First-principles data

monoclinic wolframite ScNbO4, ε_[001] = +2%, uniaxial; PBEsol; ε(0): 28.6